Simulation summary

orthorhombic BaLa2S4 (Pnma) | r2SCAN and r2SCAN+rVV10 | electronic permittivity 5.66 | ionic permittivity 10.1 | refractive index 2.38 | birefringence 0.015 | reflectance below the gap 0.167 | electronic polarisability 28.2 Å³ per formula unit
cubic Rb3BiO3 (P213) | DFT-r2SCAN | highest polar longitudinal frequency 609 cm-1